formula, symmetry, case, functional, "static permittivity, as AMSET was given it", polar phonon's effective energy [meV]
SnCa₃Te₄, "R-3m, No. 166", "temperature: 600, bands: hse06, carriers: holes, doping: 19", phonons at Γ and the response to a field (r²SCAN), 25.4, 19
MgB4, Pnma, -, phonons at Γ and the response to a field (r²SCAN), 21.9, 37
In₂Sr₃P₄, "Pnnm, No. 58", "temperature: 600, carriers: holes, doping: 19", phonons at Γ and the response to a field (r²SCAN+rVV10), 15.7, 31
ZnMgTeS, "R3m, No. 160", -, phonons at Γ and the response to a field (r²SCAN+rVV10), 8.3, 38
ZnAg₂GeTe₄, "I-4, No. 82", "temperature: 600, bands: hse06, carriers: holes, doping: 19", phonons at Γ and the response to a field (r²SCAN), 13.9, 19
Cd₂Cs₂S₃, "C2/m, No. 12", -, phonons at Γ and the response to a field (r²SCAN+rVV10), 10.5, 22
K₃SbSe₃, "P2₁3, No. 198", -, phonons at Γ and the response to a field (r²SCAN+rVV10), 7.7, 18
Al₂CS, "I-42d, No. 122", -, phonons at Γ and the response to a field (r²SCAN+rVV10), 9.9, 72
IrTe₆I₃, "R-3c, No. 167", "temperature: 600, bands: hse06, carriers: holes, doping: 19", phonons at Γ and the response to a field (r²SCAN+rVV10), 24.5, 13
α-ZnP₂, -, -, phonons at Γ and the response to a field (r²SCAN), 9.9, 32
AlCdSbSe, "Pmn2₁, No. 31", "temperature: 600, bands: hse06, carriers: holes, doping: 19", phonons at Γ and the response to a field (r²SCAN+rVV10), 10.9, 26
Sn₄TeS₃, "Pm, No. 6", "temperature: 600, bands: hse06, carriers: electrons, doping: 19", phonons at Γ and the response to a field (r²SCAN+rVV10), 32.8, 24
Rb2Zn5As4, Cmcm, -, phonons at Γ and the response to a field (r²SCAN+rVV10), 20.9, 23
cubic Na₃SbSe₄, -, -, phonons at Γ and the response to a field (r²SCAN+rVV10), 13.0, 18
ZnBe2Te3, Cc, -, phonons at Γ and the response to a field (r²SCAN+rVV10), 9.0, 36
Cd₃HgS₄, "P-43m, No. 215", -, phonons at Γ and the response to a field (r²SCAN+rVV10), 11.4, 25
V₂SrO₆, "Pnma, No. 62", -, phonons at Γ and the response to a field (r²SCAN), 15.6, 51
Ba2ZnSb2, Ibam, -, phonons at Γ and the response to a field (r²SCAN+rVV10), 18.7, 17
GaS₂, "P-1, No. 2", "temperature: 900, bands: hse06, carriers: electrons, doping: 19", phonons at Γ and the response to a field (r²SCAN), 8.0, 26
ZrGeTe₄, "Cmc2₁, No. 36", -, phonons at Γ and the response to a field (r²SCAN+rVV10), 16.7, 15
Cd₃Te₂S, "Cc, No. 9", "temperature: 600, bands: hse06, carriers: electrons, doping: 19", phonons at Γ and the response to a field (r²SCAN), 10.6, 24
Sr₃P₄, "Fdd2, No. 43", "temperature: 900, bands: hse06, carriers: holes, doping: 19", phonons at Γ and the response to a field (r²SCAN), 14.6, 26
Ga₂Mg₂Te₂S₃, "P-3m1, No. 164", "temperature: 600, bands: hse06, carriers: holes, doping: 19", phonons at Γ and the response to a field (r²SCAN+rVV10), 12.2, 34
zinc-blende CdS, "F-43m, No. 216", -, phonons at Γ and the response to a field (r²SCAN+rVV10), 8.9, 37